We ran RPBE on Cl substituting for Rh at the Σ3 (111)[1-10] symmetric tilt grain boundary in CsCl-type RhAl (one solute atom per 0.61 nm²) (remark: not checked against measurements) and found that its segregation energy from a substitutional site in bulk RhAl (negative if bound) (most stable site) is -1.74 eV.